Computed values

With ωB97M-V/SMD//B3LYP-D4, we obtain for intermediate 3 for water attack on the Si–N bond of Si(OH)3–NHSi(NH2)3 (model cluster for SiNₓ) with H3PO4 assistance, in water (3 further explicit waters, etchant at 1 mol/L, associative path; at this point: adduct) a Wiberg bond index of the Si–N bond to the leaving group of 0.36, an intrinsic atomic orbital partial charge on the central silicon atom of 1.86 e and a net atomic charge of the leaving N from IAO population analysis of -0.95 e.
Calculations on the second transition state of water-phase Si-N scission in the silicon nitride model SiF3-N(SiH3)2 by F⁻ (4 further explicit waters, etchant at 1 mol/L, associative path; at this point: Si-O forms) with ωB97M-V/SMD//B3LYP-D4 yield a Wiberg bond index of the Si–N bond to the leaving group of 0.70, an intrinsic atomic orbital partial charge on the central silicon atom of 1.98 e, a net atomic charge of the leaving N from IAO population analysis of -1.32 e and a bond order (Wiberg) of the nascent Si–O bond of 0.08.
Calculations on the first intermediate on the aqueous Si–N cleavage pathway for NH3-assisted water attack on the silicon nitride cluster Si(NHSiH3)2(NH2)-NH2 (3 further explicit waters, etchant at 1 mol/L, associative path; at this point: adduct) with ωB97M-V/SMD//B3LYP-D4 yield a Wiberg bond index of the Si–N bond to the leaving group of 0.59, an intrinsic atomic orbital partial charge on the central silicon atom of 1.69 e, a net atomic charge of the leaving N from IAO population analysis of -0.98 e and a Wiberg index of the Si–O bond just formed of 0.47.
With ωB97M-V/SMD//B3LYP-D4, we obtain for the third intermediate in the aqueous cleavage of the Si-N bond of SiF2-NH in the ring SiF2NH(SiH2NH)3 (a cluster model of silicon nitride) by HF2⁻ (3 further explicit waters, etchant at 1 mol/L, associative path; at this point: adduct) a Wiberg bond index of the Si–N bond to the leaving group of 0.56, an intrinsic atomic orbital partial charge on the central silicon atom of 1.94 e and a net atomic charge of the leaving N from IAO population analysis of -1.00 e.
With ωB97M-V/SMD//B3LYP-D4, we obtain for the fourth transition state in the aqueous cleavage of the Si-N bond of Si(NH2)3-NH2 (a cluster model of silicon nitride) by acid hydrolysis with H3O⁺ (6 further explicit waters, etchant at 1 mol/L, associative path; at this point: Si-N breaks) a Wiberg bond index of the Si–N bond to the leaving group of 0.06, an intrinsic atomic orbital partial charge on the central silicon atom of 1.81 e and a net atomic charge of the leaving N from IAO population analysis of -0.86 e.
With ωB97M-V/SMD//B3LYP-D4, we obtain for the first transition state in the aqueous cleavage of the Si-N bond of Si(NHSiH3)2(OH)-NHSiH3 (a cluster model of silicon nitride) by acetic acid (3 further explicit waters, etchant at 1 mol/L, associative path; at this point: Si-O forms) a Wiberg bond index of the Si–N bond to the leaving group of 0.54, an intrinsic atomic orbital partial charge on the central silicon atom of 1.78 e, a net atomic charge of the leaving N from IAO population analysis of -0.94 e and a bond order (Wiberg) of the nascent Si–O bond of 0.09.
With ωB97M-V/SMD//B3LYP-D4, we obtain for the third transition state in the aqueous cleavage of the Si-N bond of Si(NHSiH3)(OH)2-NHSiH3 (a cluster model of silicon nitride) by HO2⁻ (keeping its O-O bond) (3 further explicit waters, etchant at 1 mol/L, associative path; at this point: Si-N breaks) a Wiberg bond index of the Si–N bond to the leaving group of 0.19, an intrinsic atomic orbital partial charge on the central silicon atom of 1.82 e and a net atomic charge of the leaving N from IAO population analysis of -0.98 e.
Calculations on the first transition state in the aqueous cleavage of the Si-N bond of Si(SiH3)3-NHSiH3 (a cluster model of silicon-rich nitride) by HF (3 further explicit waters, etchant at 1 mol/L, associative path; at this point: Si-F forms) with ωB97M-V/SMD//B3LYP-D4 yield a Wiberg bond index of the Si–N bond to the leaving group of 0.64, an intrinsic atomic orbital partial charge on the central silicon atom of 0.46 e, a net atomic charge of the leaving N from IAO population analysis of -0.92 e and a bond order (Wiberg) of the nascent Si–F bond of 0.16.
With ωB97M-V/SMD//B3LYP-D4, we obtain for the third saddle point along the H3PO4-promoted aqueous hydrolysis of the Si-N bond of Si(OH)3-N(CH3)SiH3 (cluster model for SiCN) (3 further explicit waters, etchant at 1 mol/L, associative path; at this point: Si-N breaks) a Wiberg bond index of the Si–N bond to the leaving group of 0.21, an intrinsic atomic orbital partial charge on the central silicon atom of 1.88 e and a net atomic charge of the leaving N from IAO population analysis of -0.82 e.